Si(100)-(2×1):H with one H bonded to each Si of every dimer, band of the rock of CH3 bonded to C (mixed with the rock of CH2 bonded to C and N; the highest in wavenumber of 4 such; one mode per cell) at the reacting site after the step Si-H* + Hf(NEtMe)4 → Si-Hf(NEtMe)3* + HNEtMe, 1.2 nm² cell by rev-vdW-DF2 (remark: not checked against measurements; the product may have lower forms) → IR band intensity per simulation cell (electric field along the surface normal) 1.7 km/mol